fluorinated monoclinic HfO₂(001) surface with 7.6 bridging F atoms per nm², N atom (bonded to 2 C and Si) of intact adsorbed SiMe2(NMe2)2, coverage 0.95 per nm² / HSE06 ΔSCF on r2SCAN+rVV10 geometries (remark: not checked against measurements; one of several forms of this termination; the surface is metastable, as it has a lower form) / core-level N 1s binding-energy shift (relative to N bonded to 2 C and Si in gaseous SiMe2(NMe2)2) 0.48 eV